Within RPBE, an individual In atom on the (111) surface of Pd (remark: the same calculation in r2SCAN+rVV10 missed its lab check on barriers; the slab's magnetism may be an artefact) is found to have a minimum activation energy for surface diffusion by hopping of 0.084 eV.
a lone Ir adatom on an octahedrally coordinated (1T) HfS2 monolayer was studied in HSE06//r2SCAN+rVV10 (remark: the same calculation in r2SCAN+rVV10 missed its lab check on barriers), where its minimum activation energy for surface diffusion by hopping equals 0.475 eV.
an individual Si atom on the (110) surface of Ag was studied in RPBE (remark: the same calculation in r2SCAN+rVV10 missed its lab check on barriers), where its minimum activation energy for surface diffusion by hopping equals 0.261 eV, its Ed (hopping, second easiest direction) equals 1.089 eV and its activation energy for adatom exchange with a surface atom equals 0.216 eV.
one W atom adsorbed on two Nb monolayers grown pseudomorphically on Ta(110) was studied in r2SCAN+rVV10 (remark: not checked against measurements; the added element's arrangement is assumed), where its minimum activation energy for surface diffusion by hopping equals 0.514 eV.
Within r2SCAN+rVV10, an individual Sn atom on the (211) surface of Mo (remark: this method missed its lab check on barriers; the slab's magnetism may be an artefact) is found to have a minimum activation energy for surface diffusion by hopping of 0.399 eV, an Ed (hopping, second easiest direction) of 1.696 eV and an activation energy for adatom exchange with a surface atom of 1.743 eV.
a single Ti adatom on Cu(100) under 3% of biaxial tension was studied in PBEsol (remark: not checked against measurements), where its minimum activation energy for surface diffusion by hopping equals 0.575 eV and its activation energy for adatom exchange with a surface atom equals 0.396 eV.
Within r2SCAN+rVV10, one Ta adatom on the W(110) surface biaxially compressed by 3% (remark: not checked against measurements) is found to have a minimum activation energy for surface diffusion by hopping of 0.711 eV.
an individual Bi atom on the (100) surface of Au was studied in r2SCAN+rVV10 (remark: this method missed its lab check on barriers), where its minimum activation energy for surface diffusion by hopping equals 0.839 eV.
Within PBEsol, a lone Ni adatom on an octahedrally coordinated (1T) HfSe2 monolayer (remark: the same calculation in r2SCAN+rVV10 missed its lab check on barriers) is found to have a minimum activation energy for surface diffusion by hopping of 1.035 eV.
an individual P atom on the (10-10) surface of Ru was studied in r2SCAN+rVV10 (remark: this method missed its lab check on barriers; the slab's magnetism may be an artefact), where its minimum activation energy for surface diffusion by hopping equals 0.694 eV.
an individual Mn atom on the (100) surface of Ni was studied in RPBE (remark: the same calculation in r2SCAN+rVV10 missed its lab check on barriers), where its minimum activation energy for surface diffusion by hopping equals 0.463 eV.
Within RPBE, a single Mg adatom on Pt(100) (remark: the same calculation in r2SCAN+rVV10 missed its lab check on barriers) is found to have a minimum activation energy for surface diffusion by hopping of 0.732 eV and an activation energy for adatom exchange with a surface atom of 0.749 eV.
Pt_1 on monolayer WS2 was studied in r2SCAN+rVV10 (remark: this method missed its lab check on barriers), where its minimum activation energy for surface diffusion by hopping equals 0.564 eV.
an individual Cr atom on the (0001) surface of Ti was studied in PBEsol (remark: the same calculation in r2SCAN+rVV10 missed its lab check on barriers; the program warned about an electronic state), where its minimum activation energy for surface diffusion by hopping equals 0.066 eV.
Within rev-vdW-DF2, an individual sodium atom on otherwise adsorbate-free W2N(001) with a tetragonal β-Mo2N-type lattice (remark: the same calculation in r2SCAN+rVV10 missed its lab check on barriers; the surface is metastable, as it has a lower form) is found to have a minimum activation energy for surface diffusion by hopping of 0.140 eV.
an individual Ni atom on the (100) surface of Nb was studied in r2SCAN+rVV10 (remark: this method missed its lab check on barriers; the program warned about an electronic state), where its minimum activation energy for surface diffusion by hopping equals 0.963 eV.